{"compound": "tetragonal STO", "system": "nearest-neighbor V_O–V_Ti pair, charge -1, spin 1/2, on the O site with 4 Sr and 2 Ti at a mean 2.49 Å, about C1 symmetry, nucleus: Sr with 11 O at 2.49 to 2.92 Å, 2.49 Å from the atom with the most spin", "method": "HSE06", "remark": "this charge is never the stable one; some of the distortion may be the host's own", "⁸⁷Sr quadrupole coupling e²Qq/h [MHz]": -24.8, "η_EFG": 0.10, "∫(ρ↑ − ρ↓) dV over the atom's Voronoi cell [electrons]": -0.004, "l = 0 projected spin population in the atom's PAW sphere [electrons]": -0.002, "d-orbital spin population in the atom's PAW sphere [electrons]": -0.003}